Simulation summary

According to r2SCAN+SOC, the v$_\text{Ti}^{0}$ defect in Mo$_{2}$TiSi$_{6}$ in C222, #21 (36-atom supercell, referenced to the pure elements) (remark: doubtful: it includes the strain energy of another functional's geometry) has a defect formation energy of 3.30 eV. According to r2SCAN+D3(BJ), the v$_\text{Se}^{0}$ defect (site 2 of 3) in a sheet of ZrSSe (24-atom supercell, referenced to the pure elements) (remark: doubtful: it includes the strain energy of another functional's geometry) has a defect formation energy of 3.20 eV. At the MACE-MPA-0 (machine-learned potential) level, the Mg$_\text{Zr}^{0}$ defect in Zr$_{3}$Mg$_{2}$O$_{8}$ in P6$_{3}$mc, #186 (26-atom supercell, referenced to the pure elements) shows a defect formation energy of 6.23 eV. At the SCAN level, the v$_\text{Si}^{0}$ defect in AlNaSi in P4/nmm, #129 (referenced to the elemental phases, 24 atoms per supercell, biaxial ε$_{∥}$ = +0.75% in (001)) (remark: doubtful: it includes the strain energy of another functional's geometry) shows a defect formation energy of 1.42 eV. At the BLYP level, the v$_\text{Lu}^{0}$ defect in Cu$_{5}$Lu in I-4m2, #119 (-2% biaxial (001) strain, 24-atom supercell, Cu-rich conditions) (remark: doubtful: it includes the strain energy of another functional's geometry) shows a defect formation energy of 1.30 eV. At the MACE-MPA-0 (machine-learned potential) level, the v$_\text{O}^{0}$ defect (site 1 of 4) in YLaH$_{2}$O$_{4}$ in Pm, #6 (32-atom supercell, referenced to the pure elements) shows a defect formation energy of 5.38 eV. According to DFT (PBEsol), the v$_\text{Si}^{0}$ defect (next to 5 Si, 2 Ta and 3 W) in W$_{3}$TaSi$_{8}$ in P4/mmm, #123 (24-atom supercell, referenced to the pure elements) has a defect formation energy of 3.08 eV. According to DFT (PBE), the v$_\text{P}^{0}$ defect (next to 3 Al and 1 Ga) in AlGaInP$_{3}$ in P3m1, #156 (36-atom supercell, referenced to the pure elements) has a defect formation energy of 4.04 eV. According to PET-MAD-S 1.6 (machine-learned potential), the B$_\text{i}^{0}$ defect in Ti$_{3}$ZrSi$_{4}$ in Pm, #6 (32-atom supercell, referenced to the pure elements) has a defect formation energy of 0.88 eV. According to vdW-DF-C09, the v$_\text{Mo}^{0}$ defect in NbMoS$_{2}$Se$_{2}$ in P-6m2, #187 (24-atom supercell, referenced to the pure elements) (remark: doubtful: it includes the strain energy of another functional's geometry) has a defect formation energy of 6.56 eV. According to DFT (PBEsol), the Sn$_\text{Te}^{0}$ defect in a sheet of PtSnTeSSe$_{2}$ (36-atom supercell, referenced to the pure elements) has a defect formation energy of 0.93 eV. According to DFT (PBEsol), the As$_\text{Cu}^{0}$ defect in CuZrSiAs in P4/nmm, #129 (32-atom supercell, referenced to the pure elements) has a defect formation energy of 2.46 eV.